Simulation summary

With r2SCAN meta-GGA, we obtain for Mo5 Ta7 W4 (P-43m) a R at 589 nm of 51.04 %.
Calculations on Mg14 Sn1 Y1 (Amm2) with DFT (PBEsol) yield a DOS within ~0.4 eV of EF of 0.452 states/eV per atom.
Calculations on Sr2PtH4 (I4/mmm) with B3LYP yield a computed widest band gap in the vicinity of the Fermi level of 1.941 eV and a computed HOMO-LUMO gap of 1.941 eV.
Calculations on a 2D sheet of Nb2 Pd1 S4 Se2 (C2/m) (2-layer stack) with r2SCAN+D3(BJ) yield a DOS within ~0.2 eV of EF of 0.165 states/eV per atom.
With GAM, we obtain for Be1 Br3 Tl1 (C2/m) an electron effective mass of 0.54 m0.
Calculations on Ge substituting for Fe in L12 Ni3Fe (Pm-3m) (1 in 8) with r2SCAN meta-GGA yield a substitution energy of -0.20 eV.
With r2SCAN+rVV10, we obtain for Ca1 Ni1 Sr1 Zn1 (R3m) (remark: doubtful) a ⟨vF⟩ of 4.280 10⁵ m/s.
With DFT-LDA, we obtain for the Sc_Sb defect in rhombohedral Sb (R-3m) (3.12% Sc substitution) a DOS within ~0.4 eV of EF of 0.236 states/eV per atom.
With DFT-LDA, we obtain for Ge2 La1 Pt1 Rh1(100) surface (P4/nmm) (8.5 Å slab) a work function φ of 4.29 eV.
Calculations on Hf1 Nb1 Se3 Te1 (Pm) with r2SCAN+rVV10 yield a formation enthalpy of -1.08 eV atom⁻¹.
With r2SCAN meta-GGA, we obtain for the Pd_Cu defect in Cu6 Se8 Sn1 W1 (F-43m) (substitution level 1/24) a lattice parameter a of 11.30 Å, a mean dopant-site bond length (CN = 4) of 2.509 Å and a change in average atomic volume of 0.285 %.
With PET-OMat-S (machine-learned potential), we obtain for As2 Ba1 P1 (C2/m) a G_VRH of 19.32 GPa, a Hill Young's modulus EH of 49.24 GPa, a VRH Poisson's ratio of 0.274, a longitudinal sound speed in the polycrystalline material of 3.610 km/s, a polycrystalline transverse sound velocity of 2.014 km/s and a Debye temperature from elastic wave velocities of 220.6 K.
Calculations on the neutral O_i defect in ordered Sn0.1Ge0.9 (Imm2) (30-site supercell) with HSE06 hybrid DFT yield a DOS within ~0.4 eV of EF of 0.008 states/eV per atom.
Calculations on the neutral V_Nb defect in C7 Hf1 Nb2 Ta4 (P-1) (28-site supercell, all Δμ = 0 relative to the elemental phases) with r2SCAN meta-GGA yield a formation enthalpy of 4.39 eV.
With r2SCAN meta-GGA, we obtain for the Cu_Rh defect in Au1 Mg2 Rh1 (Fm-3m) (substitution level 1/8) a lattice parameter a of 6.335 Å, a mean dopant-site bond length (CN = 8) of 2.762 Å and a change in average atomic volume of 0.561 %.
With vdW-DF3-opt2, we obtain for a thin film exposing the (11-20) face of C1 Zr3 (~8 Å thick, outermost Zr replaced by Ta) a computed band gap of 0.00 eV.